When gaseous MoO2I2 is calculated with PBE0-D3(BJ), the dipole moment is 1.80 D, the HOMO energy is -8.28 eV, the calculated HOMO-LUMO gap is 4.35 eV, the zero-point energy is 21.2 kJ/mol and the standard entropy at 298 K is 374 J/(mol K).

We ran optB88-vdW//r2SCAN+rVV10 on bis(acetylacetonato)dioxomolybdenum adsorbed on a full inhibitor layer of acetylacetone (enol) (bound by Hacac → C5H7O2* + ½ H2; 3.3 per nm²), less one molecule per cell, on bare molybdenum(110) (1.54 nm² periodic slab model) (remark: not checked against measurements; the inhibitors move aside, over an unknown barrier) and found that its molecular adsorption energy (negative if bound) is -2.44 eV.

When tetrakis(dimethylamido)hafnium adsorbed on a full inhibitor layer of (dimethylamino)trimethylsilane (bound by SiMe3(NMe2) + H* → SiC3H9* + C2H7N; 2.5 per nm²), less one molecule per cell, on native-oxide model for ruthenium consisting of a disordered RuO2 layer on Ru(0001) with 3.8 OH per square nanometre (1.57 nm² periodic slab model) is calculated with optB88-vdW//r2SCAN+rVV10 (remark: not checked against measurements; its electronic state is in doubt; one patch of a glass that a learned potential made), the molecular adsorption energy (negative if bound) is -1.25 eV.

When the gas-phase reaction TeMe(CF3) → TeMe + CF3 is calculated with a collision-limit estimate on ωB97M(2)//PBE0-D3(BJ) (remark: not checked against measurements; spin-orbit coupling is treated only roughly), the log10 of an upper bound on the high-pressure rate constant in s⁻¹ (200 °C) is -6.4, the log10 of an upper bound on the high-pressure rate constant in s⁻¹ (300 °C) is -2.1 and the log10 of an upper bound on the high-pressure rate constant in s⁻¹ (400 °C) is 0.9.